GGA-PBE predicts that BiI₄Li in Imma (+1% equibiaxial strain in (001)) has an atomic volume of 41 Å³/atom.
r2SCAN+rVV10 predicts that IrWO5 in Amm2 has a DOS near E_F (about ±0.2 eV) of 0.231 states/eV per atom.
GGA-PBE gives zircon-type YAsO4 in I41/amd (+0.8% uniaxial strain along [100]) a low-frequency dielectric constant of 10.
GGA-PBE predicts that GeSi in Pmma has an isotropic shear modulus μ (Hill approximation) of 55.22 GPa and a modulus of elasticity (Hill average) of 132.9 GPa.
BLYP+D3 predicts that MgZn3O4 in Pmm2 (+0.75% biaxial strain in the (001) plane) has a strain energy per atom of 0.261 meV atom⁻¹ and an average in-plane stress (tensile positive) of 0.510 GPa.
PBE+D2 gives YSc3Al2N6 in Cm a calculated bandgap of 0.6 eV.
GGA-PBEsol gives Li3NbS4 in P-43m an electron band mass of 1.83 m₀.
GGA-PBEsol predicts that Ga2TeSe in R-3m (+1% biaxial strain in the (11-20) plane) has a DOS near E_F (about ±0.2 eV) of 0.408 states/eV per atom, a strain energy per atom of 1.340 meV atom⁻¹ and an average in-plane stress (tensile positive) of 1.059 GPa.
PET-MAD-S 1.6 (machine-learned potential) gives Ag₃H₄LiPd₂ in Amm2 (uniaxial strain ∥ [100]: +1%) an atomic volume of 11 Å³/atom.
LDA gives InN₂Ti in P4/mmm a min. optical phonon freq. at Γ (imag. as negative) of 71.44 cm-1.
r²SCAN predicts that KNiPS4 in P42/mnm (+2% biaxial strain in the (001) plane) has an atomic volume of 27 Å³/atom.
LDA predicts that GeSn in Pmna ((001) biaxial strain, ε_∥ = +1%, ε_⊥ = 0) has a DOS near E_F (about ±0.2 eV) of 0.113 states/eV per atom.